Simulation summary

Mg₄Au₂Sn (#166), substitutional In impurity at the Sn site (InSn), 1 in every 4 substituted
functional: OFR2
remark: doubtful: it includes the strain energy of another functional's geometry
substitution energy: 0.0 eV

Ba₂In₅Ga₃ (#21), substitutional Zn impurity at the In site (ZnIn) (site 2 of 4), 1 in every 15 substituted
functional: DFT (PBEsol)
substitution energy: 0.1 eV